L12 FePd3 in Pm-3m, Al substituting for Fe, 25% Al
functional: WC
DOS within ~0.4 eV of EF: 0.831 states/eV per atom
spin polarization P close to the Fermi level: -27.79 %
total spin moment per cell: 12.86 μB
largest atomic spin magnetic moment: 3.430 μB

BaMg2AuZn in I4mm, (100) surface, 6.7 Å film
functional: r2SCAN meta-GGA
remark: doubtful
DOS within ~0.2 eV of EF: 0.698 states/eV per atom

CdClI in No. 11
functional: HSE06+D3
atomic volume: 32.7 Å^3/atom

Ti2Cr in I4/mmm, (101) surface, 5.8 Å film
functional: r2SCAN meta-GGA
DOS within ~0.2 eV of EF: 1.359 states/eV per atom

Li3Tl2Br5 in C2/m, neutral Li vacancy (4-fold site), 30-atom cell, from the pure elements
functional: HSE06 hybrid DFT
remark: doubtful: it includes the strain energy of another functional's geometry
formation energy E_f: 4.26 eV

Pb2HfRuO6 in No. 87, neutral vacancy on the lead sublattice, relative to the pure elements, supercell of 30 atoms
functional: r2SCAN meta-GGA
formation energy E_f: 1.54 eV

BaSrPdGa in No. 160, (11-20)-oriented surface, d_slab = 8.9 Å
functional: N12-SX
DOS within ~0.2 eV of EF: 0.654 states/eV per atom

ScZrSi in No. 129, neutral oxygen interstitial, 24-atom supercell
functional: DFT (PBEsol)
DOS within ~0.4 eV of EF: 0.732 states/eV per atom